- Y3Sc3AsTe5 (Cm): DFT-r2SCAN DOS within ~0.4 eV of EF 0.493 states/eV per atom
- Ba4Sn2Sb5 (P2/m), lattice parameters set to Ba4Sn2Bi5 values: HISS DOS within ~0.4 eV of EF 0.338 states/eV per atom
- G-phase MnAl12, (001) plane strained biaxially by -0.75%: DFT-PBEsol DOS within ~0.4 eV of EF 0.292 states/eV per atom, ΔE vs. the undeformed cell 1.215 meV atom⁻¹, ⟨σ∥⟩ (tension positive) -1.666 GPa
- Ba6Bi3O2 (I4/mmm): BEEF-vdW DOS within ~0.4 eV of EF 0.727 states/eV per atom